Crystal  Space group  System  Method  Calculated VBM–CBM gap [eV]
In2GaAl2P5  Cm  -  BLYP  1.04
monoclinic NaOH  P21/m  (110) surface, 9.4 Å film  HSE06  4.26